Simulation summary

1. SiGe₂N₄ (space group Imma, orthorhombic): PET-OMAD-S (machine-learned potential) formation enthalpy -0.50 eV/atom